Formula & Space group & Case & Method & Tensile surface stress averaged over directions [N/m] \\
\hline
orthorhombic Rb$_{3}$Au$_{7}$ & #65 & (001) surface, outermost layer a half-occupied layer of Rb$_{2}$Au, subsurface 2 Au & r²SCAN & 0.6 \\
monoclinic Sc$_{5}$S$_{6}$ & #12 & (001) surface, outermost layer a half-occupied layer of Sc, subsurface 3 S & r²SCAN & -0.4 \\
Sc3RhC4 & C2/m & (010) surface, ending in Sc over 2 C & r²SCAN & 2.1 \\
tetragonal Ba$_{3}$Fe$_{2}$O$_{5}$Te & #123 & (001) surface, outermost layer a half-occupied layer of Te, subsurface Ba & r²SCAN & 0.0 \\
orthorhombic Ag$_{2}$HgSnS$_{4}$ & #31 & (010) surface, outermost layer Ag$_{2}$S$_{2}$, subsurface S & r²SCAN+rVV10 & 0.1 \\
tetragonal ordered Ba$_{0.0625}$Sr$_{0.9375}$ & #123 & (114) surface, outermost layer BaSr$_{15}$, subsurface BaSr$_{15}$ & r²SCAN & 0.0 \\
Mn2Sn3O8 & C2/m & (100) surface, ending in Mn over 2 O & r²SCAN+U & -1.6 \\
monoclinic Hf$_{5}$TiN$_{6}$ & #12 & (001) surface, outermost layer a half-occupied layer of Hf$_{2}$Ti, subsurface 3 N & r²SCAN & 0.5 \\
cubic Sr$_{4}$Bi$_{3}$ & #220 & (110) surface, outermost layer a half-occupied layer of Sr, subsurface Bi & r²SCAN+rVV10 & -0.9 \\
orthorhombic UTeS & #62 & (100) surface, outermost layer Te, subsurface S & r²SCAN & 2.1 \\
orthorhombic In$_{3}$Se$_{2}$ & #43 & (010) surface, outermost layer In, subsurface Se & r²SCAN+rVV10 & 0.1 \\
triclinic ordered Hf$_{0.75}$Ti$_{0.25}$O$_{2}$ & #2 & ($\bar{1}$12) surface, outermost layer 2 O, subsurface 3 O & r²SCAN & 3.3 \\
monoclinic RuPS & #14 & (001) surface, outermost layer P, subsurface S & r²SCAN & -1.6 \\
orthorhombic Cu$_{2}$NiF$_{5}$ & #63 & (001) surface, outermost layer Cu, subsurface F & r²SCAN & 0.4 \\
orthorhombic NbMoO$_{4}$ & #65 & (111) surface, outermost layer 2 O, subsurface NbMo & r²SCAN+U & 1.0 \\
hexagonal Mn$_{3}$Fe$_{2}$Si$_{3}$ & #193 & (0001) surface, outermost layer a half-occupied layer of Fe, subsurface Mn$_{3}$Si$_{3}$ & r²SCAN & 1.5 \\